At the r2SCAN level, HfMn$_6$Ga$_2$Sn$_4$ (P6/mmm) shows a site-projected magnetic moment of Hf of -0.41 Bohr magnetons, a site-projected magnetic moment of Mn of 3.61 Bohr magnetons and a site-projected magnetic moment of Ga of -0.12 Bohr magnetons.
According to r2SCAN, YScGa (P-62m) has an imaginary dielectric function ε$_2$ (interband only) at 0.5 eV of 35, an imaginary dielectric function ε$_2$ (interband only) at 0.75 eV of 27, an imaginary dielectric function ε$_2$ (interband only) at 1 eV of 21, an imaginary dielectric function ε$_2$ (interband only) at 1.25 eV of 21, an imaginary dielectric function ε$_2$ (interband only) at 1.5 eV of 24 and an imaginary dielectric function ε$_2$ (interband only) at 2 eV of 18.
At the r2SCAN+rVV10 level, Ca$_4$PuTe$_5$ (I4/mmm) shows a Ca-3d N(E$_F$) per eV per Ca atom of 0.065, a Pu-6d N(E$_F$) per eV per Pu atom of 0.27, a Pu-5f N(E$_F$) per eV per Pu atom of 1.04, a Te-5s N(E$_F$) per eV per Te atom of 0.001 and a Te-5p N(E$_F$) per eV per Te atom of 0.020.
According to r2SCAN, ScRhCuAl (F-43m) has an imaginary dielectric function ε$_2$ (interband only) at 0.5 eV of 73, an imaginary dielectric function ε$_2$ (interband only) at 0.75 eV of 50, an imaginary dielectric function ε$_2$ (interband only) at 1 eV of 15, an imaginary dielectric function ε$_2$ (interband only) at 1.25 eV of 13, an imaginary dielectric function ε$_2$ (interband only) at 1.5 eV of 17 and an imaginary dielectric function ε$_2$ (interband only) at 2 eV of 7.5.
According to r2SCAN, Y$_2$FeCo$_3$ (P6$_3$/mmc) has a volume per atom of 16 Å³ per atom.
At the r2SCAN level, La$_5$CuTi$_2$O$_7$S$_5$ (Pnma) shows a ΔE$_{hull}$ of 0.0 meV atom⁻¹, a cohesion energy of 6.37 eV atom⁻¹ and a crystal density of 5.33 g/cm3.
According to r2SCAN+rVV10, In$_2$U$_3$Se$_6$ (C2/m) has a n(In 5s) per atom summed over filled states of 1.9, an In 5s-band center vs. E$_F$ (occupied states) of -3.64 eV, a n(In 5p) per atom summed over filled states of 0.9, a n(U 6d) per atom summed over filled states of 2.2, a n(U 5f) per atom summed over filled states of 3.0 and a U 5f-band center vs. E$_F$ (occupied states) of -0.73 eV.
According to r2SCAN+U+rVV10, Mn$_3$VI$_8$ (R-3m) has a magnetic moment of 0.0 μ_B/atom.